DFT results

β-Si₃N₄(0001) with 6.0 NH₂/nm² and 6.0 NH/nm², band of the antisymmetric N-H stretch of weakly hydrogen-bonded NH2 bonded to Si (2 modes per cell) at the reacting site before the step N-H* + SiMe2(NMe2)2 → N-SiMe(NMe2)2* + CH4, slab model with a cell area of 1.5 nm² | PBEsol (remark: such values missed their lab check in r2SCAN+rVV10) | harmonic wavenumber (intensity-weighted mean): 3509 cm-1